compound & space group & case & method & remark & mean electron mass [m_e] \\
\hline
ZnAlGaSiAs$_4$ & I$\bar{4}$ & - & rSCAN & - & 0.35 \\
AgVF$_6$ & C2/m & - & r2SCAN meta-GGA & doubtful & 3.11 \\
AlSiTe & R$\bar{3}$m & - & HSE06 hybrid DFT & - & 1.04 \\
ordered KMgAs$_{0.5}$Sb$_{0.5}$ & P4mm & - & DFT (PBEsol) & - & 0.16 \\
ordered Sn$_{0.8}$Ge$_{0.2}$S$_{0.8}$Se$_{1.2}$ & Cm & free-standing 2D crystal, layer count 2 & r²SCAN+D3(BJ) & - & 0.37 \\
Al2InSi3C3N3 & P31m & - & DFT (PBEsol) & - & 0.35 \\
ZnAl$_2$SnN$_4$ & Pm & - & DFT (PBEsol) & - & 0.17 \\
CsRbSnBr$_6$ & F$\bar{4}$3m & - & DFT-LDA & - & 0.24 \\
ordered BaSn$_{0.25}$Ge$_{0.75}$O$_3$ & P1 & - & r2SCAN meta-GGA & - & 0.54 \\
CaCu$_2$GeS$_4$ & I$\bar{4}$2m & - & r²SCAN+rVV10 & - & 0.67 \\
Sb$_4$ScBi$_3$Se$_6$Te$_6$ & Pm & - & r²SCAN+D3(BJ) & - & 0.23 \\
ScBi$_2$SbSe$_6$ & Cm & - & rVV10 & - & 0.26 \\